Calculated properties

trigonal AgMnNaTe2 (P3m1) by DFT-HSE06 => calculated bandgap 1.73 eV
hexagonal CsGeNi3Sn4 (P6/mmm) by DFT-r2SCAN => mean atomic volume 25.0 Å^3/atom
rhombohedral Bi3InTe6 (R3m) by r2SCAN+rVV10 => net magnetic moment μ 0.00 μB per atom
orthorhombic Cl2F2KTi (Cmmm) by r2SCAN+U => formation energy per atom -2.83 eV atom⁻¹